DFT results

MoTiN2 in P4/mmm / WC / D(E) averaged from about 0.2 eV below to about 0.2 eV above EF: 0.574 states/eV per atom / mean Fermi velocity ⟨vF⟩: 5.589 10⁵ m/s